Calculated properties

Within DFT-r2SCAN, a (10-10) film of Hf2Mn3Fe (about 12 Å thick (on the ordered crystal's own axes), with Co for the outermost Mn) (remark: doubtful) is found to have a density of states within about 0.2 eV of the Fermi energy of 0.826 states/eV per atom, a DOS spin polarization near E_F of 1.16 % and a max. atomic spin moment m_s of 2.904 μ_B.

Within DFT (LDA), Te substituting for Se in MgZn3Se4 [P-43m] (1 in 16) (remark: doubtful: it includes the strain energy of another functional's geometry) is found to have a substitution energy of 0.74 eV.